First-principles data

PBEsol+DMFT run on Ti₃WO₈ [P2/m, monoclinic] finished: maximum long-time d-shell magnetic moment in the paramagnetic phase = 0.042 Bohr magnetons, largest equal-time local magnetic moment of any d shell = 1.147 Bohr magnetons
PBEsol+DMFT run on chalcopyrite ZnGeP2 [I-42d], Co substituting for Ge, 1 in 8 finished: maximum long-time d-shell magnetic moment in the paramagnetic phase = 0.379 Bohr magnetons, largest equal-time local magnetic moment of any d shell = 1.414 Bohr magnetons
PBEsol+DMFT run on MnKSbCl₆ [P312, trigonal], neutral Cu interstitial (Cuᵢ), 27 atoms/cell finished: maximum long-time d-shell magnetic moment in the paramagnetic phase = 4.862 Bohr magnetons, largest equal-time local magnetic moment of any d shell = 4.876 Bohr magnetons
PBEsol+DMFT run on zinc blende ZnSe [F-43m, cubic], Ni incorporated on the Zn sublattice (Ni_Zn), x_Ni = 25% finished: maximum long-time d-shell magnetic moment in the paramagnetic phase = 0.714 Bohr magnetons, largest equal-time local magnetic moment of any d shell = 1.117 Bohr magnetons
PBEsol+DMFT run on Mn₂SrF₆ [C2/m, monoclinic], (010) facet, d_slab = 6.1 Å (remark: not the ground state) finished: maximum long-time d-shell magnetic moment in the paramagnetic phase = 4.929 Bohr magnetons, largest equal-time local magnetic moment of any d shell = 4.936 Bohr magnetons
PBEsol+DMFT run on SnMnNa₂Se₄ [I-4, tetragonal], Cr incorporated on the Mn sublattice (Cr_Mn), 1 of 4 replaced finished: maximum long-time d-shell magnetic moment in the paramagnetic phase = 4.805 Bohr magnetons, largest equal-time local magnetic moment of any d shell = 4.825 Bohr magnetons
PBEsol+DMFT run on KLaFe2O6 [P4/mmm], neutral K vacancy, 40-atom cell finished: maximum long-time d-shell magnetic moment in the paramagnetic phase = 3.622 Bohr magnetons, largest equal-time local magnetic moment of any d shell = 3.805 Bohr magnetons
PBEsol+DMFT run on Ta2Nb3VN6 [P-6m2], Pb substituting for Nb (site 2 of 2), 1 in 12 finished: maximum long-time d-shell magnetic moment in the paramagnetic phase = 0.272 Bohr magnetons, largest equal-time local magnetic moment of any d shell = 1.762 Bohr magnetons
PBEsol+DMFT run on Rh3Ni2 [I4/mmm], Ag substituting for Rh (next to 4 Ni and 8 Rh), 1 in 15 finished: maximum long-time d-shell magnetic moment in the paramagnetic phase = 0.225 Bohr magnetons, largest equal-time local magnetic moment of any d shell = 1.299 Bohr magnetons
PBEsol+DMFT run on Nb3NiS6 [P6322], Mn substituting for Ni, 1 in 4 finished: maximum long-time d-shell magnetic moment in the paramagnetic phase = 4.215 Bohr magnetons, largest equal-time local magnetic moment of any d shell = 4.284 Bohr magnetons
PBEsol+DMFT run on BiNiBa₂O₆ [Fm-3m, cubic] finished: maximum long-time d-shell magnetic moment in the paramagnetic phase = 0.231 Bohr magnetons, largest equal-time local magnetic moment of any d shell = 1.268 Bohr magnetons
PBEsol+DMFT run on NiCaO₃ [I4/mcm, tetragonal], (100) facet, d_slab = 10.1 Å finished: maximum long-time d-shell magnetic moment in the paramagnetic phase = 0.149 Bohr magnetons, largest equal-time local magnetic moment of any d shell = 1.268 Bohr magnetons, mass enhancement factor = 1.204
PBEsol+DMFT run on FeMnBaP₂ [I-4m2, tetragonal] finished: maximum long-time d-shell magnetic moment in the paramagnetic phase = 0.946 Bohr magnetons, largest equal-time local magnetic moment of any d shell = 2.133 Bohr magnetons
PBEsol+DMFT run on SnNi₅ [R32, rhombohedral], neutral Ni-site vacancy (V_Ni) (next to 10 Ni and 2 Sn), 24 atoms/cell finished: maximum long-time d-shell magnetic moment in the paramagnetic phase = 0.274 Bohr magnetons, largest equal-time local magnetic moment of any d shell = 1.025 Bohr magnetons
PBEsol+DMFT run on Co₂YP₂ [P-3m1, trigonal], C incorporated on the P sublattice (C_P), 1 of 12 replaced finished: maximum long-time d-shell magnetic moment in the paramagnetic phase = 0.184 Bohr magnetons, largest equal-time local magnetic moment of any d shell = 1.449 Bohr magnetons
PBEsol+DMFT run on CrIr5 [Cmmm] finished: maximum long-time d-shell magnetic moment in the paramagnetic phase = 0.669 Bohr magnetons, largest equal-time local magnetic moment of any d shell = 2.118 Bohr magnetons
PBEsol+DMFT run on Cr₂Nb₂HfN₅ [R3m, rhombohedral], Mo incorporated on the Cr sublattice (Mo_Cr) (site 1 of 2), 1 of 8 replaced finished: maximum long-time d-shell magnetic moment in the paramagnetic phase = 2.559 Bohr magnetons, largest equal-time local magnetic moment of any d shell = 2.849 Bohr magnetons
PBEsol+DMFT run on CoCa₂TeO₆ [P2₁/c, monoclinic], neutral O-site vacancy (V_O) (site 3 of 3), 40 atoms/cell finished: maximum long-time d-shell magnetic moment in the paramagnetic phase = 2.908 Bohr magnetons, largest equal-time local magnetic moment of any d shell = 2.933 Bohr magnetons
PBEsol+DMFT run on MoPt2SiGe2 [Pmc21], (010) surface, 9.3 Å film finished: maximum long-time d-shell magnetic moment in the paramagnetic phase = 0.388 Bohr magnetons, largest equal-time local magnetic moment of any d shell = 1.813 Bohr magnetons, mass enhancement factor = 1.216
PBEsol+DMFT run on AlCo₂Ge₂ [C2/m, monoclinic] finished: maximum long-time d-shell magnetic moment in the paramagnetic phase = 0.057 Bohr magnetons, largest equal-time local magnetic moment of any d shell = 1.318 Bohr magnetons, mass enhancement factor = 1.244
PBEsol+DMFT run on Hf2VPt [P4/mmm], (110) surface, 6.9 Å film finished: maximum long-time d-shell magnetic moment in the paramagnetic phase = 2.527 Bohr magnetons, largest equal-time local magnetic moment of any d shell = 2.931 Bohr magnetons
PBEsol+DMFT run on MoCs₂Cl₄I₂ [I4/mmm, tetragonal] finished: maximum long-time d-shell magnetic moment in the paramagnetic phase = 1.912 Bohr magnetons, largest equal-time local magnetic moment of any d shell = 2.325 Bohr magnetons
PBEsol+DMFT run on AlRu₃Ti₂ [P4/mmm, tetragonal], (110) facet, d_slab = 8.6 Å finished: maximum long-time d-shell magnetic moment in the paramagnetic phase = 0.123 Bohr magnetons, largest equal-time local magnetic moment of any d shell = 1.563 Bohr magnetons, mass enhancement factor = 1.136
PBEsol+DMFT run on BiCuAgO₄ [Imma, orthorhombic] finished: maximum long-time d-shell magnetic moment in the paramagnetic phase = 0.841 Bohr magnetons, largest equal-time local magnetic moment of any d shell = 0.942 Bohr magnetons
PBEsol+DMFT run on NiSrSi₃ [I4mm, tetragonal], (100) facet, d_slab = 6.2 Å finished: maximum long-time d-shell magnetic moment in the paramagnetic phase = 0.056 Bohr magnetons, largest equal-time local magnetic moment of any d shell = 0.974 Bohr magnetons, mass enhancement factor = 1.082
PBEsol+DMFT run on AlCo₂Ti [P4/mmm, tetragonal] finished: maximum long-time d-shell magnetic moment in the paramagnetic phase = 0.292 Bohr magnetons, largest equal-time local magnetic moment of any d shell = 1.595 Bohr magnetons
PBEsol+DMFT run on MgB₄ [Pnma, orthorhombic], Cr incorporated on the Mg sublattice (Cr_Mg), 1 of 8 replaced finished: maximum long-time d-shell magnetic moment in the paramagnetic phase = 4.130 Bohr magnetons, largest equal-time local magnetic moment of any d shell = 4.246 Bohr magnetons
PBEsol+DMFT run on RuLa₂BaO₆ [R-3, rhombohedral] finished: maximum long-time d-shell magnetic moment in the paramagnetic phase = 1.744 Bohr magnetons, largest equal-time local magnetic moment of any d shell = 2.101 Bohr magnetons
PBEsol+DMFT run on PtCoFe₆ [I4/mmm, tetragonal] finished: maximum long-time d-shell magnetic moment in the paramagnetic phase = 2.277 Bohr magnetons, largest equal-time local magnetic moment of any d shell = 2.599 Bohr magnetons
PBEsol+DMFT run on TiSmGe [I4/mmm, tetragonal], (100) facet, d_slab = 4.0 Å finished: maximum long-time d-shell magnetic moment in the paramagnetic phase = 0.597 Bohr magnetons, largest equal-time local magnetic moment of any d shell = 1.729 Bohr magnetons, mass enhancement factor = 1.351
PBEsol+DMFT run on RuMgO₄ [Pnc2, orthorhombic], neutral Mg-site vacancy (V_Mg), 24 atoms/cell finished: maximum long-time d-shell magnetic moment in the paramagnetic phase = 0.295 Bohr magnetons, largest equal-time local magnetic moment of any d shell = 1.709 Bohr magnetons
PBEsol+DMFT run on CrTi₂HfC₄ [C2/m, monoclinic], (010) facet, d_slab = 6.1 Å finished: maximum long-time d-shell magnetic moment in the paramagnetic phase = 0.472 Bohr magnetons, largest equal-time local magnetic moment of any d shell = 1.992 Bohr magnetons, mass enhancement factor = 1.210